bare Cu(111) surface, ordered monolayer of the phosphonic acid C8H19O3P (R-PO(OH)2 → RPO3* + H2, R = octyl), 3.64 molecules/nm², 1 per cell by rev-vdW-DF2 (remark: this kind of calculation missed its lab check; such tilts were far too large) -> tilt of the tails from the surface normal 48 degrees